[PET-OMat-S (machine-learned potential)] Sn4SeS3 in Pm-3m (remark: doubtful: the cell and its end members may not have kept one structure): energy of mixing from SnSe and SnS in the Fm-3m structure = 10.93 meV/atom